DFT results

[PET-OMat-S (machine-learned potential)] sodium tin telluride NaSn₂Te₃ (space group Immm, orthorhombic): G_VRH = 15.16 GPa, Young's modulus (Voigt–Reuss–Hill average) = 39.23 GPa, νH = 0.294, longitudinal wave velocity of the polycrystalline aggregate = 3.050 km/s, transverse acoustic velocity vT in polycrystalline form = 1.647 km/s, ΘD (elastic) = 172.6 K
[SevenNet-0 (machine-learned potential)] NiAg₄Cu₃ intermetallic (space group C2/m, monoclinic): G_VRH = 25.66 GPa, Young's modulus (Voigt–Reuss–Hill average) = 71.21 GPa, νH = 0.388, longitudinal wave velocity of the polycrystalline aggregate = 3.854 km/s, transverse acoustic velocity vT in polycrystalline form = 1.651 km/s, ΘD (elastic) = 225.2 K
[DFT (PBEsol)] Cl₂CsILi₂ (space group I4̄2m, tetragonal): G_VRH = 3.15 GPa, Young's modulus (Voigt–Reuss–Hill average) = 8.85 GPa, C11 = 23.88 GPa, C12 = 14.93 GPa, C13 = 17.14 GPa
[WC] lead calcium oxide Pb₃CaO₄ (space group Cmmm, orthorhombic): G_VRH = 48.40 GPa, Young's modulus (Voigt–Reuss–Hill average) = 125.5 GPa, νH = 0.296, longitudinal wave velocity of the polycrystalline aggregate = 4.297 km/s, transverse acoustic velocity vT in polycrystalline form = 2.312 km/s, ΘD (elastic) = 301.0 K